First-principles data

TlAgSe (P-62m) by r2SCAN+rVV10 => net magnetic moment 0.00 μB/atom
NaFe2F6 (C2, monoclinic) by r2SCAN+U => largest atomic moment 4.07 μB, magnetisation 0.11 T, lead of parallel spins over the best other order -53.1 meV per magnetic atom
Ni3I2O12 (P-3, trigonal) by r2SCAN+U => calculated least direct gap 1.83 eV
matlockite-type BaClF (P4/nmm) by DFT-PBE => formation energy -3.30 eV/atom
V2NiB2H (P4/mbm, tetragonal) by DFT-r2SCAN => volume 8.0 Å³/atom
Sr2Mn2O5 (Amm2) by r2SCAN+U => density 4.98 g/cm³, energy above competing phases 97 meV/atom
Cu3Mg4ThO12 (Im-3) by DFT-r2SCAN => calculated band gap 0.00 eV
EuB2O3F2 (Pmn21) by DFT-r2SCAN => volume 9.8 Å³/atom
ZnMn3O4 (P21, monoclinic) by DFT-r2SCAN => formation energy -1.82 eV/atom
Rb2Sn2IF5 (Cm, monoclinic) by DFT-HSE06 => volume 28.3 Å³/atom
CuTiF6 (P4/mmm, tetragonal) by r2SCAN+U => largest atomic moment 0.75 μB, magnetisation 0.00 T, size of the spin polarisation at Fermi level 0.0 %, lead of parallel spins over the best other order -84 meV per magnetic atom
BaHo2NiO5 (Immm) by DFT-PBE => shear modulus 68 GPa, Young's modulus 175 GPa